{"compound": "4H-SiC", "space_group": "P63mc", "system": "B on Si's site next to Mg on Si's site, 4H polytype, charge +1, spin 1, on the quasi-cubic site of Si and the quasi-cubic site of Si, about C1 symmetry", "method": "DD-PBE0 on HSE06 geometries", "remark": "such values missed their lab check; not corrected for spin contamination", "zero-field splitting D (spin-spin part only) [MHz]": 1496, "size of the zero-field splitting E (spin-spin part only) [MHz]": 179}